DFT (r2SCAN) predicts that MgMn4Ge3 (P4/nmm) has a density of 5.80 g/cm3, an E_compound − E_competing phases of 62 meV per atom, a cohesive energy of the solid of 3.45 eV per atom and a density of states at the Fermi energy of 0.44 per eV per atom.

r²SCAN+U predicts that AgFeSiO4 (I-4) has a density of 4.30 g/cm3 and an E_compound − E_competing phases of 87 meV per atom.